Calculated properties

PBE+D3 predicts that seifertite (O2Si) (at 8 GPa) (remark: doubtful: it includes the strain energy of another functional's geometry) has a ΔH relative to Pa-3 of -298.1 meV atom⁻¹.